Simulation summary

[PBEsol] tetragonal ZrHfBa₂O₆ [P4/mmm], 3 GPa: unit-cell edge length a = 4.140 Å, c-axis lattice parameter = 8.282 Å, crystal density = 7.490 g/cm3, average nearest-neighbor distance = 2.236 Å, minimum distance from Hf to its nearest neighbors = 2.057 Å, largest Hf–ligand distance in the first coordination shell = 2.070 Å
[PBEsol] trigonal Al₅BN₆ [P3m1], 10 GPa: mh* (harmonic average over directions) = 0.920 m0
[LDA] monoclinic AlB₅N₄P₂ [Cm] (remark: doubtful: it includes the strain energy of another functional's geometry): formation energy = -0.61 eV/atom
[WC] SnSe, sheet, -1% biaxial strain in its plane: IP = 4.19 eV
[PBE] orthorhombic SnPbCsI₅ [Fmmm]: cell volume per atom = 44.6 Å³ per atom
[MACE-MPA-0 (machine-learned potential)] Fe2PdNi9 [Cmmm]: formation energy = -0.04 eV/atom
[PBEsol] HfGeZr2O8 [I-42m]: calculated bandgap = 4.14 eV
[PBEsol] C40 TaSi2 [P6422], -1.5% biaxial strain in the (11-20) plane: density of states within about 0.2 eV of the Fermi energy = 0.323 states/eV per atom, strain energy = 10.25 meV/atom, mean in-plane stress σ∥ (positive = tensile) = -7.882 GPa
[PBE0@PBE] triclinic Zr₂Br₅Cl₃ [P1], +2.4% (010) biaxial strain, out-of-plane dimension fixed: calculated bandgap = 5.10 eV
[PBE] monoclinic ZnMgO₂ [Cm]: electron effective mass = 0.26 m0
[GFN1-xTB (tight binding)] rhombohedral Al₄As₃Sb [R3m], (10-10) biaxial strain, ε = +3.6%: strain energy = 17.76 meV/atom, mean in-plane stress σ∥ (positive = tensile) = 3.402 GPa
[r2SCAN] monoclinic AlInCu₂O₄ [C2/m], (001) biaxial strain, ε = +0.5%: electron effective mass = 0.53 m0
[PBEsol] hexagonal MnB₂ [P6/mmm] (remark: not the ground state; without LO-TO splitting): ω_max(Γ) = 877 cm⁻¹
[r2SCAN] cubic PbHfSr₂O₆ [Fm-3m]: crystal density = 7.549 g/cm3, average nearest-neighbor distance = 2.230 Å, unit-cell edge length a = 8.330 Å, average distance from the Hf site to its 6 nearest neighbors = 2.040 Å
[r²SCAN+rVV10] Ga4N3P [P3m1] (remark: doubtful: it includes the strain energy of another functional's geometry): formation energy = -0.47 eV/atom
[PBE] orthorhombic Ti₃ZrO₈ [C222], +1.2% [100]/[010] shear strain (remark: doubtful: the cells may differ in a second way, such as a distortion that only some of them made, so their differences needn't come from the stated change): average nearest-neighbor distance = 1.937 Å
[PBEsol] BiSbS₃, ultrathin sheet (remark: without LO-TO splitting): ω_max(Γ) = 276 cm⁻¹
[r2SCAN] Bi₂SSeTe, ultrathin sheet, +0.75% in-plane biaxial strain: strain energy = 0.909 meV/atom, average in-plane stress (tensile positive) = 0.627 N/m
[r²SCAN+rVV10] trigonal W₄S₇Se [P3m1], (0001) biaxial strain, ε = +0.8%: cell volume per atom = 18.6 Å³ per atom
[PBE+D3(BJ)] orthorhombic GaB₂P₃ [Cmc2₁], (100) biaxial strain, ε = -1.2%: cell volume per atom = 14.0 Å³ per atom
[PBEsol] HfSiO4 [P2] (remark: doubtful): mh* (harmonic average over directions) = 2.232 m0
[PBE] monoclinic SnMg₂GeN₄ [Pc], (001) biaxial strain, ε = +2%: electron effective mass = 0.20 m0
[LDA] tetragonal IrNa₄O₄ [I4/m], -3.6% strain along the [110] axis, no transverse cell relaxation: net spin moment = 0.27 μB/atom
[PBEsol] tetragonal Ga₂CdTe₄ [I-4], using the CdIn₂Te₄ cell parameters: calculated min. direct gap = 0.710 eV